Computed values

crystal & symmetry & system & method & remark & result & experiment \\
\hline
BIn$_2$OZr$_4$ & P$\bar{3}$m1, trigonal & - & RPBE & - & D(E$_F$) 0.503 states/eV per atom & - \\
rhombohedral cadmium titanium oxide & - & - & GGA-PBEsol & doubtful & hole eff. mass (directional harmonic avg.) 1.430 m0 & - \\
CuMg$_2$O$_4$Zn & Amm2, orthorhombic & - & HSE & - & total magnetic moment per atom 0.12 μB per atom & - \\
Ni$_3$Sb & Pm$\bar{3}$m, cubic & - & GGA-PBE & - & ΔE$_f$ -0.14 eV per atom & Ni3Sb (δ, Pmmn): formation enthalpy -75.3 kJ/mol, or -0.195 eV/atom \\
BaHf$_2$O$_6$Sr & Imm2, orthorhombic & - & r²SCAN & without LO-TO splitting & highest-frequency Γ mode without LO–TO splitting 817 cm^-1 & - \\
BeO$_2$Zn & P3m1, trigonal & uniaxially strained by -1.5% along [1$\bar{1}$00], zero transverse strain & PBE0@PBE & - & calculated bandgap energy 4.69 eV & - \\
SSeZn$_2$ & P3m1, trigonal & - & Stillinger-Weber (force field) & - & cell volume per atom 21.4 Å³ per atom & - \\
Hg$_2$SeTe & R3m, rhombohedral & - & r²SCAN & - & cell volume per atom 32.5 Å³ per atom & - \\